crystal	space group	functional	maximum local spin moment [μ_B]
RbCrS2	R3m, #160	LDA	2.759